PBE+D3 run on Li2SrGeS4 (I-42m) finished: hole effective mass m_h* harmonically averaged over directions = 0.804 m_0
PET-OMat-S+D3(BJ) (machine-learned potential) run on GaTe, sheet finished: frequency of the lowest Γ-point optical mode (negative values denote imaginary frequencies) = 41.55 cm^-1
PBE run on PbO, isolated sheet, -2% biaxial strain in its plane finished: ionization potential = 4.6 eV
r²SCAN run on TiGeSiO6 (P2), -2% uniaxial strain along [010] finished: strain energy = 1.308 meV/atom, σ_uniaxial (tensile > 0) = -1.234 GPa
PET-OMat-S (machine-learned potential) run on SnSiGe2 (P3m1), +1.5% biaxial strain in the (0001) plane finished: strain energy = 4.568 meV/atom, average in-plane stress (tensile positive) = 1.844 GPa
PET-OMAD-S (machine-learned potential) run on Cs2CuScBr6 (P4/mmm) finished: isotropic shear modulus μ (Hill approximation) = 12.16 GPa, Hill Young's modulus E_H = 30.44 GPa, elastic constant C11 = 58.17 GPa, elastic constant C12 = 17.50 GPa, elastic constant C13 = 12.43 GPa, elastic constant C33 = 17.39 GPa
PET-MAD-S 1.6 (machine-learned potential) run on ScRh6C2Se2 (Pm) finished: frequency of the lowest Γ-point optical mode (negative values denote imaginary frequencies) = 50.76 cm^-1
MS2 run on GeSi2N4 (Pm), +2% biaxial strain in the (001) plane finished: hole effective mass m_h* harmonically averaged over directions = 1.157 m_0
MACE-MPA-0 (machine-learned potential) run on ZnSnO3 (Cm) (remark: without LO-TO splitting) finished: maximum zone-center phonon frequency (no LO-TO splitting) = 649 cm^-1
PBE run on SrCaHfAlO6 (F-43m) finished: V/N = 12 Å³/atom
PET-OMAD-S (machine-learned potential) run on MoCrO6 (Amm2) finished: V/N = 14 Å³/atom
PBEsol run on GaAl2P3 (I-4m2), -2% biaxial strain in the (100) plane (remark: without LO-TO splitting) finished: maximum zone-center phonon frequency (no LO-TO splitting) = 457 cm^-1